Ga4Al3As7 (R3m) by PBEsol -> mh* (harmonic average over directions) 0.141 m₀, modulus of rigidity (Hill average) 41.61 GPa, isotropic Young's modulus in the Voigt–Reuss–Hill (VRH) scheme 104.3 GPa, νH 0.254, theoretical Vickers hardness (Hv, empirical model) 6.283 GPa
PbZn3TeSSe2 (Cm) by r2SCAN (remark: doubtful) -> mh* (harmonic average over directions) 0.687 m₀